BaAg2O2 [I4_1/amd, #141], +1% biaxial strain in the (110) plane by DFT-PBEsol → a 5.808 Å, unit-cell parameter c 10.88 Å, theoretical density 6.974 g/cm³, average nearest-neighbor distance 2.172 Å, shortest Ag–X distance (X in the first shell) 2.061 Å, maximum distance from Ag to its first-shell neighbors 2.061 Å